Simulation summary

| Compound | Case | Theory | Substitutional energy [eV] |
|---|---|---|---|
| beta-silicon nitride | sulfur replacing nitrogen (S_N) (site 1 of 2), 1 in 24 | GGA-PBEsol | 5.6 |